crystal & symmetry & system & functional & remark & net magnetization [μB per atom] \\
\hline
orthorhombic YCo$_3$Ni$_2$ & Cmmm & - & DFT-r2SCAN & - & 0.90 \\
Li2VCoP2 & P-4m2 & - & revPBE & - & 0.16 \\
Ni3Cl5Br & Cm & - & DFT (LDA) & - & 0.67 \\
NiO (nickel oxide) & - & 2D sheet & DFT-PBEsol & - & 0.54 \\
orthorhombic Fe$_2$RhCo (001) surface & Cmcm & d$_{slab}$ = 4.1 Å & DFT-PBE & - & 2.18 \\
Ta$_3$CrTe$_4$Se$_4$ & - & 2D sheet & DFT-r2SCAN & not the ground state & 0.20 \\
CrPt$_3$Se$_8$ & - & 2D sheet & DFT-r2SCAN & not the ground state & 0.20 \\
K$_2$RhF$_6$ (potassium hexafluororhodate(IV)) & - & slab model of the (10$\bar{1}$0) surface, thickness ≈ 10 Å, Cs substituted for the outermost K & DFT-HSE06 & - & 0.11 \\
tetragonal FeNi$_2$ (110) surface & I4/mmm & d$_{slab}$ = 7.1 Å & DFT-PBE & - & 1.38 \\
CoNiCu & I4mm & (110) surface, 5.2 Å film & DFT-PBEsol & - & 0.83 \\
AgTiGe & - & slab model of the (10$\bar{1}$0) surface, ~12 Å thick, indexed on the ordered crystal's axes, outermost Ag replaced by Pd & DFT-PBEsol & - & 0.13 \\
cubic CoCu$_3$ & Pm$\bar{3}$m & - & DFT-PBE & - & 0.33 \\